With DD-PBE0 on HSE06 geometries, we obtain for interstitial Co in α-Al2O3 (space group R-3c) (charge +1, spin 1, about S6 symmetry, nucleus: Co with 6 O at 2.05 Å and 2 Al at 2.18 Å, part of the defect and with the most spin) (remark: not checked against measurements) a ⁵⁹Co NQCC of 14.8 MHz.

Calculations on a cobalt dopant on a titanium site (Co_Ti) in anatase (TiO2) (charge -2, spin 3/2, about C2 symmetry, nucleus: Co with 6 O at 2.02 to 2.13 Å, part of the defect and with the most spin) with HSE06 (remark: not checked against measurements) yield a ⁵⁹Co NQCC of 101 MHz and an asymmetry parameter η of 0.57.

With DD-PBE0 on HSE06 geometries, we obtain for a cobalt dopant on a lanthanum site (Co_La) in hexagonal La2O3 (charge +3, spin 5/2, about Cs symmetry, nucleus: Co with 4 O at 1.79 to 1.83 Å, part of the defect and with the most spin) (remark: not checked against measurements; a lower, rearranged state exists) a ⁵⁹Co NQCC of 61.4 MHz.

Calculations on a cobalt dopant on a zirconium site (Co_Zr) in monoclinic ZrO2 (space group No. 14) (charge -1, spin 2, about C1 symmetry, nucleus: Co with 5 O at 1.89 to 2.30 Å, part of the defect and with the most spin) with HSE06 (remark: not checked against measurements) yield a ⁵⁹Co NQCC of 186 MHz and an asymmetry parameter η of 0.43.

Calculations on Co on Ti's site in tetragonal SrTiO3 (space group I4/mcm) (charge -2, spin 3/2, about Ci symmetry, nucleus: Co with 6 O at 2.05 Å, part of the defect and with the most spin) with DD-PBE0 on HSE06 geometries (remark: not checked against measurements; some of the distortion may be the host's own) yield a ⁵⁹Co NQCC of 116 MHz.